| Compound | Symmetry | System | measured | Method | Result |
|---|---|---|---|---|---|
| rhombohedral F₆PdSn | R3̄m | - | - | HSE06 | lattice parameter along the a axis 7.273 Å; c lattice constant 6.985 Å; density ρ 5.280 g/cm^3; mean distance to the closest neighbouring atom 2.005 Å; mean bond length at the Sn site for 12-fold coordination 2.728 Å |
| TiRh3 | Pm-3m | Mg substituting for Rh, 1 in 24 | - | r2SCAN | lattice parameter along the a axis 3.830 Å; ⟨dNN⟩ (dopant site, 12-fold coordination) 2.753 Å; ΔV_atom/V_atom 0.769 % |
| stannite-type Cu₂GeTe₄Zn | - | tin substituting for germanium, sublattice concentration 1/4 | - | r2SCAN | lattice parameter along the a axis 6.056 Å; c lattice constant 12.04 Å; ⟨dNN⟩ (dopant site, 4-fold coordination) 2.787 Å; ΔV_atom/V_atom 1.359 % |
| Sc5Se4S | Immm | - | - | r2SCAN | lattice parameter along the a axis 3.818 Å; unit-cell parameter b 5.412 Å; c lattice constant 19.18 Å; density ρ 4.798 g/cm^3; mean distance to the closest neighbouring atom 2.670 Å; shortest interatomic distance d_min 2.580 Å |
| tetragonal Al₈CoCuRu₆ | P4/mmm | iron substituting for cobalt, sublattice concentration 1/4 | - | PBEsol | lattice parameter along the a axis 4.175 Å; c lattice constant 11.90 Å; ⟨dNN⟩ (dopant site, 8-fold coordination) 2.600 Å; ΔV_atom/V_atom 0.229 % |
| Zn7Al | Fm-3m | - | - | r2SCAN | lattice parameter along the a axis 7.759 Å |
| CaPdAuGa2 | P4/nmm | - | - | r2SCAN | lattice parameter along the a axis 4.220 Å; c lattice constant 10.88 Å; density ρ 8.275 g/cm^3; mean distance to the closest neighbouring atom 2.674 Å; shortest interatomic distance d_min 2.502 Å |
| hexagonal BaBrI | P6̄2m | - | BaBrI (Pnma): density 5.2 g/cm³ (single crystal, Eu-doped) | PBEsol | lattice parameter along the a axis 8.574 Å; c lattice constant 5.023 Å; density ρ 5.361 g/cm^3; mean distance to the closest neighbouring atom 3.357 Å; mean bond length at the Ba site for 9-fold coordination 3.457 Å |
| orthorhombic CdN₂Si | Pna2₁ | - | - | HSE06 | lattice parameter along the a axis 5.383 Å; unit-cell parameter b 6.692 Å; c lattice constant 5.242 Å; density ρ 5.928 g/cm^3; mean distance to the closest neighbouring atom 1.869 Å; shortest interatomic distance d_min 1.735 Å |
| cubic zinc nitride | - | sulfur substituting for nitrogen (site 2 of 2), sublattice concentration 1/16 | - | r2SCAN | lattice parameter along the a axis 9.840 Å; ⟨dNN⟩ (dopant site, 6-fold coordination) 2.425 Å; ΔV_atom/V_atom 3.889 % |
| tetragonal Sn₂Ta₅V | P4̄m2 | antimony substituting for tin, sublattice concentration 1/8 | - | r2SCAN | lattice parameter along the a axis 5.261 Å; c lattice constant 5.203 Å; ⟨dNN⟩ (dopant site, 12-fold coordination) 2.922 Å; ΔV_atom/V_atom -0.142 % |
| orthorhombic GaMn₂Zn₅ | Pbam | indium substituting for gallium, sublattice concentration 1/4 | - | PBEsol | lattice parameter along the a axis 5.351 Å; unit-cell parameter b 10.70 Å; c lattice constant 3.737 Å; ⟨dNN⟩ (dopant site, 12-fold coordination) 2.726 Å; ΔV_atom/V_atom 1.833 % |
| rhombohedral Nb₆Ru₇ | R3̄m | - | - | r2SCAN | lattice parameter along the a axis 5.145 Å; c lattice constant 26.95 Å; density ρ 10.20 g/cm^3; mean distance to the closest neighbouring atom 2.636 Å; shortest interatomic distance d_min 2.543 Å |
| orthorhombic Co₂NiRb₂S₄ | Fmmm | iron substituting for nickel, sublattice concentration 1/4 | - | HSE06 | lattice parameter along the a axis 5.877 Å; unit-cell parameter b 9.940 Å; c lattice constant 14.22 Å; ⟨dNN⟩ (dopant site, 4-fold coordination) 2.250 Å; ΔV_atom/V_atom 0.448 % |
| tetragonal As₄BeMgSi₂ | I4̄ | antimony substituting for silicon (site 2 of 2), sublattice concentration 1/16 | - | r2SCAN | lattice parameter along the a axis 5.604 Å; c lattice constant 10.91 Å; ⟨dNN⟩ (dopant site, 4-fold coordination) 2.689 Å; ΔV_atom/V_atom 1.302 % |
| RuRh3 | - | (100) film, about 8 Å thick | - | PBEsol | lattice parameter along the a axis 3.772 Å; unit-cell parameter b 15.13 Å; mean distance to the closest neighbouring atom 2.580 Å; geometric thickness (center to center of the outermost atoms) 5.606 Å |
| cubic Ag₃Cd | Pm3̄m | - | - | r2SCAN | lattice parameter along the a axis 4.159 Å; density ρ 10.06 g/cm^3; mean distance to the closest neighbouring atom 2.941 Å; mean bond length at the Ag site for 12-fold coordination 2.941 Å |
| tetragonal GaGeIr₂Sr₂ | P4mm | zinc substituting for germanium, sublattice concentration 1/4 | - | r2SCAN | lattice parameter along the a axis 4.328 Å; c lattice constant 7.545 Å; ⟨dNN⟩ (dopant site, 4-fold coordination) 2.563 Å; ΔV_atom/V_atom 0.985 % |
| monoclinic Ge₃SiSn₃ | Cm | nitrogen substituting for germanium (site 3 of 6), doped with 16.7% nitrogen | - | r2SCAN | lattice parameter along the a axis 13.56 Å; unit-cell parameter b 4.324 Å; c lattice constant 12.33 Å; ⟨dNN⟩ (dopant site, 4-fold coordination) 2.224 Å; ΔV_atom/V_atom -6.144 % |
| tetragonal MgTaTi | P4/nmm | aluminum substituting for magnesium, doped with 12.5% aluminum | - | r2SCAN | lattice parameter along the a axis 3.293 Å; c lattice constant 10.44 Å; ⟨dNN⟩ (dopant site, 13-fold coordination) 3.093 Å; ΔV_atom/V_atom -1.762 % |
| cubic CaIr₄Y | F4̄3m | lutetium substituting for yttrium, sublattice concentration 1/4 | - | r2SCAN | lattice parameter along the a axis 7.522 Å; ⟨dNN⟩ (dopant site, 16-fold coordination) 3.135 Å; ΔV_atom/V_atom -0.375 % |
| tetragonal dititanium carbide (Ti₂C) | I4₁/amd | zinc substituting for titanium, sublattice concentration 1/16 | - | PBEsol | lattice parameter along the a axis 6.035 Å; c lattice constant 8.515 Å; ⟨dNN⟩ (dopant site, 3-fold coordination) 2.208 Å; ΔV_atom/V_atom -0.749 % |
| CdAlAsSe | R3m | Sn substituting for Al, 1 in 7 | - | r2SCAN | lattice parameter along the a axis 4.172 Å; c lattice constant 20.81 Å; ⟨dNN⟩ (dopant site, 4-fold coordination) 2.723 Å; ΔV_atom/V_atom 2.881 % |
| rhombohedral CHf₃N₄Zr₂ | R3m | - | - | r2SCAN | lattice parameter along the a axis 3.236 Å; c lattice constant 39.60 Å |
| hexagonal Ba₃Ga₂In₃ | P6₃/mmc | - | - | r2SCAN | lattice parameter along the a axis 6.263 Å; c lattice constant 14.90 Å |
| monoclinic O₅Ti₂V | C2/c | lead substituting for titanium, sublattice concentration 1/8 | - | r2SCAN | lattice parameter along the a axis 10.25 Å; unit-cell parameter b 5.104 Å; c lattice constant 7.099 Å; ⟨dNN⟩ (dopant site, 6-fold coordination) 2.425 Å; ΔV_atom/V_atom 3.761 % |
| CuNi | - | (001) thin film, ≈12-Å-thick layer | - | PBEsol | lattice parameter along the a axis 3.520 Å; mean distance to the closest neighbouring atom 2.445 Å; geometric thickness (center to center of the outermost atoms) 10.46 Å |
| monoclinic Pd₅Te | C2/m | - | - | r2SCAN | lattice parameter along the a axis 5.723 Å; unit-cell parameter b 7.935 Å; c lattice constant 8.637 Å; density ρ 11.25 g/cm^3; mean distance to the closest neighbouring atom 2.619 Å; lattice angle β of the conventional cell 96.70 degrees |
| monoclinic NiPtSi₂ | P2₁/m | - | - | r2SCAN | lattice parameter along the a axis 5.307 Å; unit-cell parameter b 3.488 Å; c lattice constant 5.846 Å; density ρ 9.512 g/cm^3; mean distance to the closest neighbouring atom 2.329 Å; lattice angle β of the conventional cell 90.32 degrees |
| Co3Pd | I4/mmm | - | - | r2SCAN | lattice parameter along the a axis 3.656 Å; c lattice constant 7.197 Å |
| monoclinic NiS₄Zr₂ | Cm | - | - | HSE06 | lattice parameter along the a axis 13.24 Å; unit-cell parameter b 3.679 Å; c lattice constant 6.294 Å; density ρ 4.546 g/cm^3; mean distance to the closest neighbouring atom 2.358 Å; lattice angle β of the conventional cell 118.3 degrees |
| YPb2SbO6 | C2/m | Sc substituting for Y, 1 in 4 | - | r2SCAN | lattice parameter along the a axis 10.01 Å; unit-cell parameter b 5.829 Å; c lattice constant 5.905 Å; ⟨dNN⟩ (dopant site, 6-fold coordination) 2.140 Å; ΔV_atom/V_atom -1.727 % |